Formula, Symmetry, Case, Functional, Remark, Result
AlInNi2Pt2Ti2, P-4m2, at 3 gigapascals, vdW-DF3-opt2, -, calculated VBM–CBM gap 0.00 eV
MgZn2S3, Immm, -, r²SCAN, -, mass per unit volume 4.163 g/cc; average nearest-neighbor distance 2.528 Å; cell length a 3.614 Å; unit-cell parameter b 5.123 Å; length of lattice vector c 10.83 Å; ⟨d⟩ from the Zn site to its 6 NNs 2.545 Å
Au5Pt, Cmmm, -3.6% equibiaxial strain in (100), SevenNet-l3i5 (machine-learned potential), -, average volume per atom 17.4 Å3/atom
O4PtSe, I-4, at the lattice parameters of PtSO4, optB86b-vdW, -, calculated lowest direct band-gap energy E_dir 1.506 eV
AsF4, P1, -, MACE-MPA-0+D3(BJ) (machine-learned potential), without LO-TO splitting, highest-frequency Γ mode without LO–TO splitting 712 cm⁻¹
Br6Na2Te, Fm-3m, -, PBEsol, -, average volume per atom 32.1 Å3/atom
AgSe4SiTl, I-4, -, PBEsol, -, lowest q = 0 optical phonon frequency ν_opt (minus sign if imaginary) 43.56 cm⁻¹
Al2H2Sr, P-3m1, at the lattice parameters of SrGa2H2, PBEsol, -, room-temperature resistivity 18.2 uOhm cm
AgCdCuSc, F-43m, -, r²SCAN, -, mass per unit volume 7.796 g/cc; average nearest-neighbor distance 2.833 Å; cell length a 6.543 Å; ⟨d⟩ from the Cd site to its 8 NNs 2.833 Å
CaNi4O6S2, P-3m1, -, PBEsol, doubtful: the cell and its end members may not have kept one structure, mixing enthalpy with respect to R-3m CaNi4O8 and R-3m CaNi4S8 43.13 meV/atom
Zr4InGeN2, P-6m2, -, vdW-DF3-opt2, -, formation enthalpy -1.27 eV atom⁻¹
Ti, P6/mmm, uniaxial [1-100] strain of +2.4%, PBEsol, -, lowest q = 0 optical phonon frequency ν_opt (minus sign if imaginary) 132.8 cm⁻¹